Simulation summary

Within MACE-MPA-0+D3(BJ) (machine-learned potential), monoclinic BiSbNb2Cl16 [C2, monoclinic] is found to have a volume of 29.0 Å³/atom.